DFT results

We ran DFT-HSE06 on Zr$_3$SiO$_8$ [#121] and found that its theoretical band gap is 5.66 eV.
When MoNiP [P-62m] is calculated with DFT-r2SCAN, the theoretical band gap is 0.00 eV. Measurements on it find a band gap of 0 eV (Fe2P type, a metal, no gap).